Q: What does G0W0@ωB97X-D3(BJ)//ωB97X-D3(BJ) give for gaseous Hf(NMe2)(OMe) (name: (dimethylamido)(methoxo)hafnium) (remark: not checked against measurements)?
A: The binding energy of occupied level 7 (counted from the highest, with levels of like energy grouped) is 15.1 eV, the binding energy of occupied level 8 (counted from the highest, with levels of like energy grouped) is 15.5 eV, the binding energy of occupied level 9 (counted from the highest, with levels of like energy grouped) is 15.5 eV, the binding energy of occupied level 10 (counted from the highest, with levels of like energy grouped) is 15.6 eV, the binding energy of occupied level 11 (counted from the highest, with levels of like energy grouped) is 16.1 eV and the binding energy of occupied level 12 (counted from the highest, with levels of like energy grouped) is 20.0 eV.

Task: estimate the r2SCAN result for Ru at the coincidence interface of Rh(111) with N-terminated wurtzite AlN(000-1) (substituting on the most compressed Rh site, one solute atom per 0.75 nm², matched at 4:3 surface cells, rotated by 30°, AlN strained by -0.1% and -0.1%) (remark: not checked against measurements; an idealized interface, with no sites tried inside the AlN).
Answer: segregation energy from a substitutional site in bulk Rh (negative if bound) 0.17 eV

Q: What does HSE06 ΔSCF on r²SCAN+rVV10 geometries give for a surface O atom (bonded to Si, and to V of the adsorbate; 0.1 Å above the adsorbate-free surface's top heavy atom) beside the adsorbed product of the step O-VOCl2* + NH3 → O-VOCl(NH2)* + HCl (earlier: VOCl3 binds at O-H and loses Cl as HCl) on α-cristobalite SiO2(101) surface with 4.9 single silanol groups per nm² (areal coverage of 0.61 per square nanometer) (remark: its lab check passed, but had no case like this; the product may have lower forms)?
A: The core-level O 1s binding energy (from the vacuum level of the adsorbate-free surface, calibrated to one measured line) is 537.52 eV and the core-level O 1s binding-energy shift (relative to the substrate's own line) is -0.43 eV.

Task: estimate the r²SCAN+rVV10 result for the reaction CCl4(g) → CCl3* + Cl* (dissociative adsorption; CCl3 goes to the P atom and Cl to the In atom) at the two atoms of one dimer (bare In and bare P) on clean (2×4)-reconstructed (001) surface of InP with mixed dimers (2.77 nm² surface cell) (remark: this method missed its lab check on barriers).
Answer: activation barrier (from the adsorbed state) 0.35 eV, transition-state energy (relative to the separated reactants) -0.10 eV, reverse barrier 2.33 eV and overall barrier (largest rise from any state to a later one) 0.35 eV

Q: What does r2SCAN give for Au diffusion by exchange with a vacancy in Ru2Al3 intermetallic [I4/mmm] (Au_Al + V_Al start, lowest-energy pair with Au on the Ru site, rich limits from the elemental phases or spontaneous vacancy formation, competing phases ignored) (remark: this method missed its lab check; an upper bound; diffusion in real samples may be far faster)?
A: The activation energy of diffusion with equilibrium vacancies (Ru-rich) is 2.83 eV and the activation energy of diffusion with equilibrium vacancies (Al-rich) is 4.10 eV.

Task: estimate the rev-vdW-DF2 result for Al(CH3)3* dissociation to Al(CH3)2* + CH3* on Ir-precovered IrAl(110) (Al/Ir termination, 15.6 Ir adatoms nm⁻²) (surface cell area 1.02 nm²) (remark: this method missed its lab check on clean surfaces' barriers; an adsorbed state may be short-lived; no saddle, as the path falls straight to the products; a reactant or product has no intact minimum).
Answer: energy of the proposed path's top above the separately adsorbed products 0.21 eV

Task: estimate the r²SCAN+rVV10 result for the reaction Zr* + 4 F* + 4 Al(CH3)3(g) → Zr vacancy + Zr(CH3)4(g) + 4 AlF(CH3)2(g) at a top Zr atom (originally bonded to 6 F) on amorphous ZrF4 model (1.39 nm² surface cell) (remark: this method missed its lab check on which materials etch; one site of one small amorphous model).
Answer: overall reaction energy per atom removed 4.30 eV

Task: estimate the r2SCAN result for hydrogen-doped P6₃mc ZnO with 1.39% substitution on the oxygen sublattice (5.9×10²⁰ dopant atoms/cm³) (periodic dopants in charge state q = 0, undoped lattice parameters from r2SCAN, w/o SOC) (remark: not checked against measurements).
Answer: shift of the valence band edge on doping (aligned at the host's cores) -0.026 eV, spectral weight kept by the valence band edge 95 %, share of the valence band edge on H 0.0 %, shift of the conduction band edge on doping (aligned at the host's cores) 0.089 eV, spectral weight kept by the conduction band edge 97 % and share of the conduction band edge on H 1.3 %

Task: estimate the PBEsol ΔSCF on r²SCAN+rVV10 geometries result for a C atom (in C3H9Si; bonded to 3 H and Si; one of 3 alike) of reacted SiMe3Cl (split into C3H9Si (on O) and Cl (on Zr)) on clean monoclinic ZrO2(001) slab (areal coverage of 0.93 per square nanometer) (remark: its lab check passed, but had no case like this; the surface is metastable, as it has a lower form; other products may be lower).
Answer: core-level C 1s binding energy (from the vacuum level of the adsorbate-free surface, calibrated to one measured line) 289.28 eV

Q: What does r²SCAN + T-matrix and Boltzmann transport give for N_{O} in bixbyite indium oxide (charge state -1, free-carrier scattering neglected, defect concentration 1 × 10²⁰ cm⁻³) (remark: this method missed its lab check on dopants that give free carriers; the defect's scattering is probably a little low)?
A: The mean phonon-defect scattering rate from the force-constant change alone (0.5 THz) is 0.0032 ns⁻¹, the mean phonon-defect scattering rate from the force-constant change alone (1 THz) is 0.051 ns⁻¹, the mean phonon-defect scattering rate from the force-constant change alone (1.5 THz) is 0.27 ns⁻¹, the mean phonon-defect scattering rate from the force-constant change alone (2 THz) is 0.95 ns⁻¹, the mean phonon-defect scattering rate from the force-constant change alone (3 THz) is 5.5 ns⁻¹ and the mean phonon-defect scattering rate from the force-constant change alone (4 THz) is 10 ns⁻¹.

Q: What does r2SCAN give for N trapped at a vacancy of Ta in Ta2C [P-3m1] (N next to 5 Ta and 1 C, host C displaced off the lattice sites)?
A: The vibrational energy ħω of N in the fixed host (lowest of three modes) is 67 meV, the vibrational energy ħω of N in the fixed host (middle of three modes) is 72 meV and the vibrational energy ħω of N in the fixed host (highest of three modes) is 72 meV.

Task: estimate the r2SCAN result for an In atom (bonded to 5 O; to 6 O without the defect; 2.16 Å from the defect) at an O vacancy holding one H (charge -1; as H on metal; the missing O was bonded to 2 In, 1 Ga and 1 Zn; nearest metals Zn at 2.0 Å, In at 2.2 Å, In at 2.3 Å, Ga at 2.5 Å and Ga at 3.3 Å) in amorphous InGaZnO_x (In/Ga/Zn molar ratio 4/1/1) (remark: not checked against measurements; a learned potential made the glass; it may ionize in a larger cell; metals trap two of the electrons, and in HSE06 such forms are almost never as stable as charge +1; without the cell's charged background, about 0.2 eV higher per unit of positive charge; with the core hole its sign may differ).
Answer: initial-state In 1s binding-energy shift (relative to its element's mean in the defect-free film) 0.35 eV and initial-state In 1s binding-energy shift (relative to the same atom without the defect) 0.30 eV

Q: What does LAK on r²SCAN geometries give for an O atom (bonded to 2 In and 1 Ga; 3.80 Å from the defect) at interstitial H (charge -1; as H on metal; nearest metals In at 1.8 Å, In at 2.0 Å, Ga at 2.7 Å, In at 3.5 Å and In at 3.6 Å) in amorphous In-Ga-O with In:Ga = 2:1 (remark: such values missed their lab check; a learned potential made the glass; usually not the lowest form at this charge; includes a lasting rearrangement of the glass)?
A: The quadrupole coupling C_Q of ¹⁷O is 4.84 MHz.

Task: estimate the result of a mean-field microkinetic model on rev-vdW-DF2 (worse than guessing on published processes) for thermal ALD of rhodium on Rh(111) with [RhCl(CO)2]2 as the precursor and Zn(C2H5)2 as the co-reactant (doses: 10 Pa for 2 s then 100 Pa for 10 s, with 5 s purges) (remark: this model missed its lab check; the model has no sink for the precursor's carbon, so any that stays limits growth; saturation is unsure, as dense layers rebuild the surface; by-products leave only because the model's crowding weakens their binding; self-limited growth, with solid C favoured).
Answer: net Rh growth per cycle (200 °C) 3.7 atoms/nm²

Task: estimate the ωB97M-V//ωB97X-D3(BJ) result for gas-phase silyl group transfer between IrCl(CO)3 and Si2Cl6 producing Ir(SiCl3)(CO)3 and SiCl4 (remark: not checked against measurements).
Answer: transition-state enthalpy at 298 K (relative to the separated reactants, singlet path, step 2 of 2) -28.6 kJ/mol

Task: estimate the r2SCAN result for the Si-doped Σ5 (001) twist grain boundary of fcc Cu (occupying Cu lattice sites, 1.56 solutes per nm²).
Answer: shortest Si-Cu distance 2.31 Å, Bader charge of the Si solute 0.17 e and expansion normal to the boundary, relative to the clean one 0.02 Å